First-principles data

According to HSE06 ΔSCF on r2SCAN+rVV10 geometries, a Zr atom (in C9H17N2Zr; bonded to 2 N and 5 C, and to 2 O of the surface) of the adsorbed product of the step O-H* + ZrCp(NMe2)3 → O-Zr(C5H5)(NMe2)2* + HNMe2 on hydroxylated monoclinic ZrO$_{2}$ ($\bar{1}$11) facet with 4.5 μ-OH groups per nm² (coverage = 0.75/nm2) (remark: its lab check passed, but had no case like this; the product may have lower forms; less sure for a transition metal in a compound) has a Zr 3d5/2 BE shift from the substrate signal of -0.49 eV. At the HSE06 ΔSCF on r2SCAN+rVV10 geometries level, a Zr atom (in a molecule with no bond to the surface; bonded to 4 N) of intact adsorbed Zr(NEtMe)4 on a-SiO$_{2}$ with OH coverage of 4.1 nm⁻² (coverage = 0.69/nm2) (remark: not checked against measurements; one small patch, and a learned potential made the glass; the surface is metastable, as it has a lower form; at best metastable, as a reacted form is lower; less sure for a transition metal in a compound) shows a core-level Zr 3d5/2 binding-energy shift (relative to Zr bonded to 4 N in gaseous Zr(NEtMe)4) of 0.87 eV.